Simulation summary

We ran r2SCAN meta-GGA on V2ThBaO8 [No. 164] and found that its VB1–VB2 splitting is 0.02 eV.
When C4H10I3NZr [No. 2] is calculated with r2SCAN+rVV10, the VB1–VB2 splitting is 0.24 eV.
When MgYKBr6 [No. 163] is calculated with r2SCAN+rVV10, the VB1–VB2 splitting is 0.00 eV.
We ran r2SCAN meta-GGA on Ir3InNa4S8 [No. 166] and found that its VB1–VB2 splitting is 0.00 eV.
We ran r2SCAN meta-GGA on NbAg3I2F6 [No. 12] and found that its VB1–VB2 splitting is 0.26 eV.
We ran r2SCAN meta-GGA on Cr2ErTlO8 [No. 164] and found that its VB1–VB2 splitting is 0.03 eV.
We ran r2SCAN+rVV10 on TbRbS2 [No. 166] and found that its VB1–VB2 splitting is 0.00 eV.
When C12H7FeNO3S3 [P21] is calculated with r2SCAN+rVV10, the VB1–VB2 splitting is 0.07 eV.
When CuKF4 [No. 14] is calculated with r2SCAN meta-GGA, the VB1–VB2 splitting is 0.00 eV.
When C8H7N5O2 [No. 2] is calculated with r2SCAN+rVV10, the VB1–VB2 splitting is 0.19 eV.
We ran r2SCAN meta-GGA on Zn2MgSrF8 [No. 65] and found that its VB1–VB2 splitting is 0.00 eV.
We ran r2SCAN+rVV10 on SnZnTl2Te4 [No. 121] and found that its VB1–VB2 splitting is 0.53 eV.